Formula	Case	Method	Remark	Result
amorphous SiO₂ with a methylated surface, used as a model of SiOCH, having 2.8 Si-CH₃ and 1.4 OH per square nanometer	reaction CH3O3S* + H* → MeSO3H at a full inhibitor layer of methanesulfonic acid (bound by MeSO3H + OH* → CH3SO3* + H2O; 0.7 per nm²), 1.45 nm² cell	r2SCAN+rVV10	this method missed its lab check on layers' densities and losses; a lower path may exist; one patch of a glass that a learned potential made; the products lie above the transition state; the saddle may be that of another motion; the slab may have a lower form	activation barrier 1.08 eV
H-covered Si(111)	reaction SiCl2(g) + H* → SiHCl2* (insertion in a surface bond) at a surface Si atom, 1.15 nm² cell	rev-vdW-DF2//r2SCAN+rVV10	not checked against measurements	activation energy from the adsorbed state 0.52 eV; TS energy vs. separated reactants 0.14 eV; barrier for the reverse reaction 1.79 eV; overall activation energy, largest rise from any state to a later one 0.52 eV